First-principles data

[HSE06-D3(BJ)//r2SCAN+rVV10 with a CCSD(T) cluster correction] amorphous SiO2 with a free OH density of 1.4 nm⁻², etch step (*O)SiF3 + HF(g) + NH3(g) → *OH + NH3(g) + SiF4(g) (HF breaking the last Si-O back bond, with NH3 as the proton's relay; once the site has reacted with 2 HF), at the Si that starts bonded to F at 1.56, F at 1.57, F at 1.58 and O at 1.59 Å, whose 1.59 Å bond breaks, 1.45 nm² cell (remark: r2SCAN+rVV10 missed its lab check on barriers; a barrierless path may exist; a higher saddle may lie on the way; one patch of a glass that a learned potential made; one site of one small amorphous model; the saddle covers only a later part of the step; the surface is metastable, as it has a lower form): Ea from the start of the path = 0.40 eV, energy of the transition state with respect to the infinitely separated reactants = -0.94 eV, overall Ea (max. rise from any state to a later one, incl. desorption) = 1.43 eV
[rev-vdW-DF2//r2SCAN+rVV10] clean Ge(111) 2×2 surface with Ge adatoms, reaction GeH3SiH3(g) → GeH2SiH3* + H* (dissociative adsorption; GeH2SiH3 goes to the Ge rest atom and H to the Ge adatom) at an adatom and the nearest rest atom (bare Ge and bare Ge), 1.66 nm² cell (remark: r2SCAN+rVV10 missed its lab check on barriers; a lower path may exist): activation energy from the adsorbed state = 0.76 eV, ETS − E(separated reactants) = 0.40 eV, reverse barrier height Eb,rev = 1.30 eV, overall barrier height, largest energy difference between any state and a later, higher one = 0.76 eV
[HSE06-D3(BJ)//r2SCAN+rVV10] β-Si3N4(0001) with 6.0 × 10¹⁴ Cl/cm² and 6.0 × 10¹⁴ NH/cm², etch step (*N)2(*NH)SiCl + HCl(g) → (*N)(*NH)SiCl2 + *NH (HCl breaking the Si-N back bond (to *N)), 1.50 nm² cell (remark: r2SCAN+rVV10 missed its lab check on barriers; a higher saddle may lie on the way; the saddle covers only a later part of the step; the saddle may be that of another motion): activation energy from the adsorbed state = 2.72 eV, energy of the transition state with respect to the infinitely separated reactants = 2.53 eV